RPBE//r2SCAN+rVV10 gives the etch step (*Si)(*SiH)2SiH + MeOH(g) → (*Si)(*SiH)2Si(OCH3) + H2(g) (MeOH replacing H) on Si(110), with one H on each top Si atom (1.25 nm² cell) (remark: not checked against measurements) an adsorption energy E_ads before reaction (negative = exothermic) of 0.11 eV, a relative energy of the separated products (separated reactants = 0) of -0.32 eV, a relative energy of the adsorbed product state (separated reactants = 0) of -0.32 eV and an E_des of the gaseous product of 0.00 eV.
ωB97M-V//r2SCAN+rVV10 predicts that the reaction O-SiMe3* + GaMe3 → O-GaMe2* + SiMe4 (inhibitor's displacement; following O-H* + SiMe3(NMe2) → O-SiMe3* + HNMe2; the grafted Si is bonded to one O of the surface) on α-cristobalite SiO2(101) with 4.9 single silanols per nm² (1.63 nm² cell) (remark: not checked against measurements) has an E_ads before reaction (negative = bound) of -0.86 eV, a reaction energy after desorption of the gaseous product, relative to the separated reactants of 0.05 eV, an energy change from the separated reactants to the separated products, at the energetically preferred site found of -0.14 eV, an energy change from separated reactants to products still adsorbed on the surface of -0.43 eV and a ΔE_des of the gaseous product of 0.48 eV.